Computed values

We ran r²SCAN on orthorhombic ordered LaP0.75Sb0.25 [Cmmm] (lattice fixed to that of Y4P3Sb) and found that its lowest optical phonon at the zone centre (negative if imaginary) is 74.50 cm⁻¹.
When FrAu2CuTe2 [C2/m] is calculated with GGA-PBEsol (remark: without LO-TO splitting), the highest zone-center phonon frequency is 259 cm-1.
When rhombohedral Li2HfCl6 [R-3] ([11-20] axis strained by -3%, remaining dimensions unchanged) is calculated with rVV10, the calculated band gap is 3.90 eV.
When cubic K2ZrRuO6 [Fm-3m] is calculated with TPSS (remark: doubtful: a missing or small moment may come from starting with too little spin, or none), the formation energy is -1.91 eV/atom.